We ran DFT-PBEsol on Ba2SrSnHf4O12 [I4/mmm] (remark: doubtful) and found that its orientationally averaged effective hole mass (harmonic average) is 1.312 m0.